First-principles data

Within r²SCAN, Na2MgTiS4 [Pc] is found to have a mean refractive index change per unit pressure of 19.47 10⁻³ per GPa, a largest stress-optical coefficient of 32.63 per TPa, a maximum acousto-optic figure of merit M2 for longitudinal waves of 15.57 10⁻¹⁵ s³/kg and a maximum n⁷p²/(ρv) for Brillouin scattering of 355.3 10⁻⁹ m² s/kg. Within r²SCAN+rVV10, CsCuO [Cmcm, #63] is found to have a mean refractive index change per unit pressure of 46.56 10⁻³ per GPa, a largest stress-optical coefficient of 79.4 per TPa, a maximum acousto-optic figure of merit M2 for longitudinal waves of 396.48 10⁻¹⁵ s³/kg and a maximum n⁷p²/(ρv) for Brillouin scattering of 1587.2 10⁻⁹ m² s/kg.